formula & space group & system & method & density of states within about 0.2 eV of the Fermi level [states/eV per atom] \\
\hline
Ta-Co-Al compound TaCoAl & Cmmm, No. 65 & at 4.5 gigapascals & DFT-PBE & 0.757 \\